Calculated properties

NbAs [I4_1md, no. 109], (100) in-plane biaxial strain of +2.4%; PET-MAD-S 1.6 (machine-learned potential); energy relative to the unstrained cell 13.68 meV/atom; mean in-plane stress, positive in tension 5.067 GPa
SnAuCu [I4/mmm, no. 139], (001) in-plane biaxial strain of +1.5%; r²SCAN (remark: doubtful); energy relative to the unstrained cell 2.005 meV/atom
AlGa2P2As [I-4m2, no. 119], (001) in-plane biaxial strain of -0.75%; r²SCAN; energy relative to the unstrained cell 1.155 meV/atom; mean in-plane stress, positive in tension -1.090 GPa
Zn2CdSeTe2 [P2, no. 3], +1.2% uniaxial strain parallel to [010]; DFT-LDA; energy relative to the unstrained cell 0.744 meV/atom; uniaxial stress, positive in tension 0.805 GPa
orthorhombic perovskite InYO3, (001) in-plane biaxial strain of +3%; GGA-PBEsol; energy relative to the unstrained cell 17.52 meV/atom; mean in-plane stress, positive in tension 7.023 GPa
Zn5S3Te2 [C2, no. 5], uniaxial strain ∥ [010]: +3%, transverse dimensions constant; DFT-LDA; energy relative to the unstrained cell 5.865 meV/atom; uniaxial stress, positive in tension 2.836 GPa
CaO, biaxially strained by -3% in the (111) plane, cell otherwise fixed; GGA-PBEsol; energy relative to the unstrained cell 24.14 meV/atom; mean in-plane stress, positive in tension -9.669 GPa
beta-PbO2 [P4_2/mnm, no. 136], biaxially strained by +2.4% in the (100) plane, cell otherwise fixed; PET-OMAD-S (machine-learned potential); energy relative to the unstrained cell 14.23 meV/atom; mean in-plane stress, positive in tension 6.348 GPa
MgB2GeN4 [I-42m], +2.4% uniaxial strain along [100]; rev-vdW-DF2; energy relative to the unstrained cell 3.529 meV/atom; uniaxial stress, positive in tension 5.836 GPa
NbAlO4 [Cmmm, no. 65], uniaxial strain ∥ [100]: +3%, transverse dimensions constant; DFT-LDA; energy relative to the unstrained cell 16.09 meV/atom; uniaxial stress, positive in tension 17.03 GPa
WZ InAs, -1% uniaxial strain parallel to [11-20]; PET-MAD-S 1.6 (machine-learned potential); energy relative to the unstrained cell 0.646 meV/atom; uniaxial stress, positive in tension -0.719 GPa
GeSiC2 [P-4m2], +1.2% biaxial strain in the (001) plane; GFN1-xTB (tight binding); energy relative to the unstrained cell 3.311 meV/atom; mean in-plane stress, positive in tension 3.718 GPa
CuCsSe [Cmcm, no. 63], +1.2% uniaxial strain parallel to [100]; optPBE-vdW; energy relative to the unstrained cell 0.235 meV/atom; uniaxial stress, positive in tension 0.191 GPa
γ-GaSe [R3m, no. 160], +1.6% uniaxial strain parallel to [11-20]; DFT-LDA; energy relative to the unstrained cell 1.638 meV/atom; uniaxial stress, positive in tension 1.394 GPa
ZnCuTiMg [F-43m, no. 216], biaxially strained by +3% in the (110) plane, cell otherwise fixed; SevenNet-l3i5 (machine-learned potential); energy relative to the unstrained cell 16.24 meV/atom; mean in-plane stress, positive in tension 5.138 GPa
rhombohedral BiBaO3, [1-100], [0001] shear strain component = +3.38%; PET-OMAD-S (machine-learned potential) (remark: doubtful: the cells may differ in a second way, such as a distortion that only some of them made, so their differences needn't come from the stated change); energy relative to the unstrained cell 1.559 meV/atom; shear stress 1.440 GPa
Hg3BeTeS3 [R3m, no. 160], -2.4% uniaxial strain parallel to [1-100]; mBEEF; energy relative to the unstrained cell 2.283 meV/atom; uniaxial stress, positive in tension -1.098 GPa
HgZn4Te5 [R3m], +3% uniaxial strain along [1-100], other dimensions held; Stillinger-Weber (force field); energy relative to the unstrained cell 6.785 meV/atom; uniaxial stress, positive in tension 2.488 GPa
TlKRb2I4 [P2/m, no. 10], uniaxial strain ∥ [100]: +2.4%, transverse dimensions constant; PET-MAD-S 1.6 (machine-learned potential); energy relative to the unstrained cell 1.575 meV/atom; uniaxial stress, positive in tension 0.435 GPa
Bi2ZnCaBa [Cmc2_1, no. 36], biaxially strained by +1.5% in the (001) plane, cell otherwise fixed; PET-OMAD-S+D3(BJ) (machine-learned potential); energy relative to the unstrained cell 4.947 meV/atom; mean in-plane stress, positive in tension 1.657 GPa
Al2Cu2S3Te [C2, no. 5], (100) in-plane biaxial strain of +2.25%; GGA-PBEsol; energy relative to the unstrained cell 5.173 meV/atom; mean in-plane stress, positive in tension 1.810 GPa
PbSe2 [I4/mcm, no. 140], uniaxial strain ∥ [100]: +1.5%, transverse dimensions constant; sX-LDA; energy relative to the unstrained cell 1.311 meV/atom; uniaxial stress, positive in tension 1.143 GPa
beta-Ga2O3 [C2/m, no. 12], uniaxial strain ∥ [100]: -2.4%, transverse dimensions constant; GGA-PBEsol; energy relative to the unstrained cell 4.649 meV/atom; uniaxial stress, positive in tension -5.414 GPa
La4S2TeSeH4 [C2/m, no. 12], biaxially strained by +1.5% in the (010) plane, cell otherwise fixed; SevenNet-0 (machine-learned potential); energy relative to the unstrained cell 4.075 meV/atom; mean in-plane stress, positive in tension 2.177 GPa
ScSr2SbO6 [I4/m, no. 87], (110) in-plane biaxial strain of -0.8%; MACE-MPA-0 (machine-learned potential); energy relative to the unstrained cell 1.729 meV/atom; mean in-plane stress, positive in tension -2.619 GPa
wurtzite ZnTe [P63mc], +1.5% uniaxial strain along [11-20]; Stillinger-Weber (force field); energy relative to the unstrained cell 1.143 meV/atom; uniaxial stress, positive in tension 0.892 GPa
Cd4HgSTe4 [R3m, no. 160], biaxially strained by +1.6% in the (0001) plane, cell otherwise fixed; Stillinger-Weber (force field); energy relative to the unstrained cell 5.389 meV/atom; mean in-plane stress, positive in tension 1.641 GPa
Al4NP2As [Pmm2], -1% uniaxial strain along [001]; GGA-PBEsol; energy relative to the unstrained cell 0.390 meV/atom; uniaxial stress, positive in tension -0.684 GPa
SiC [P-6m2, no. 187], uniaxial strain ∥ [11-20]: +1%, transverse dimensions constant; rev-vdW-DF2; energy relative to the unstrained cell 2.184 meV/atom; uniaxial stress, positive in tension 5.089 GPa
Al2TeSe4 [I4/m, no. 87], uniaxial strain ∥ [110]: -3%, transverse dimensions constant; SOGGA; energy relative to the unstrained cell 4.031 meV/atom; uniaxial stress, positive in tension -1.812 GPa
Sn2Ge4SiC [Fmm2, no. 42], uniaxial strain ∥ [001]: +2.4%, transverse dimensions constant; SevenNet-0 (machine-learned potential) (remark: doubtful: it relaxed to a cell whose proportions differ from the given one's by over 8%); energy relative to the unstrained cell 2.885 meV/atom; uniaxial stress, positive in tension 1.670 GPa
Ga2Ag2S3Te [C2, no. 5], (010) in-plane biaxial strain of +0.75%; PET-OMat-S (machine-learned potential); energy relative to the unstrained cell 0.511 meV/atom; mean in-plane stress, positive in tension 0.445 GPa